First-principles data

r2SCAN meta-GGA predicts that intermetallic Nb3Bi in P4/nmm, No. 129 has a bulk elastic modulus of 63 GPa.
r2SCAN+D4 predicts that FrLiAl4Sb2Te4 in I-4m2 has a bulk elastic modulus of 35 GPa.
r2SCAN meta-GGA predicts that the neodymium cobalt boride NdCo4B in P6/mmm, No. 191 has a bulk elastic modulus of 156 GPa.
DFT (PBEsol) predicts that SrYRh2 in Pmmn has a bulk elastic modulus of 43 GPa.
r2SCAN meta-GGA predicts that KCa14B5N15 in P4/m, No. 83 has a bulk elastic modulus of 83 GPa.
r2SCAN+D4 gives the lutetium tantalum sulfide Lu2TaS6 in P-31m, No. 162 a bulk elastic modulus of 36 GPa.
r2SCAN meta-GGA predicts that Nd2Ti2O7 in Fd-3m has a bulk elastic modulus of 198 GPa.
r2SCAN meta-GGA predicts that intermetallic MgNiAl2 in P4/mmm, No. 123 has a bulk elastic modulus of 92 GPa.
r2SCAN meta-GGA gives Hf3Si3As2Te in P4/nmm, No. 129 a bulk elastic modulus of 66 GPa.
r2SCAN meta-GGA gives the copper aluminum antimonide Cu24Al7Sb in Amm2, No. 38 a bulk elastic modulus of 145 GPa.
r2SCAN+rVV10 gives LiSc2I2Br in I4/mmm a bulk elastic modulus of 30 GPa.
r2SCAN meta-GGA gives Mn2AlSiAs4 in I-4, No. 82 a bulk elastic modulus of 68 GPa.
r2SCAN meta-GGA gives NaCdInI4 in Pnma a bulk elastic modulus of 15 GPa.
r2SCAN meta-GGA gives the cobalt rhodium germanide CoRhGe2 in P21/c, No. 14 a bulk elastic modulus of 157 GPa.
r2SCAN meta-GGA gives the tungsten rhenium silicide W7ReSi4 in P4mm, No. 99 a bulk elastic modulus of 285 GPa.
r2SCAN+U predicts that the magnesium vanadium oxide MgVO2 in I41/amd, No. 141 has a bulk elastic modulus of 177 GPa.
r2SCAN meta-GGA predicts that the iron aluminum silicide Fe3AlSi5 in Cmm2, No. 35 has a bulk elastic modulus of 186 GPa.
r2SCAN meta-GGA gives Ba6La6RhPd24Zn8 in Pm-3m, No. 221 a bulk elastic modulus of 79 GPa.
r2SCAN meta-GGA predicts that intermetallic La2NiCu2 in C2/m, No. 12 has a bulk elastic modulus of 63 GPa.
r2SCAN+rVV10 gives the silver beryllium gallium telluride AgBeGaTe3 in Cc, No. 9 a bulk elastic modulus of 53 GPa.
r2SCAN meta-GGA gives the zinc tin tantalum oxide Zn2Sn3Ta2O13 in P21/c, No. 14 a bulk elastic modulus of 171 GPa.
DFT (PBEsol) gives CeB4 in P4/mbm a bulk elastic modulus of 191 GPa.
r2SCAN meta-GGA predicts that NiPd3S4 in P42/m has a bulk elastic modulus of 125 GPa.
r2SCAN meta-GGA gives Zr16InC8Te7 in P-6m2, No. 187 a bulk elastic modulus of 139 GPa.